{"compound": "cubic Ir", "space_group": "Fm-3m", "system": "cleavage fracture on a (111) plane decorated with Fe_Ir substitutional defects, iron sheet concentration 3.91/nm², equivalent to 1 in every 4 primitive planar cells, neutral supercell, split at an interlayer distance of 2.22 Å", "method": "RPBE on rescaled r²SCAN geometries", "remark": "not checked against measurements", "change in rigid work of separation per Fe atom relative to the pure crystal [eV]": 0.13, "ideal cleavage strength (rigid separation, estimated at the opening where the r2SCAN stress peaks) [GPa]": 36.5, "estimated change in peak cohesive stress (σ_max − σ_max,pure)/σ_max,pure at the r2SCAN peak-traction opening [%]": -2.3}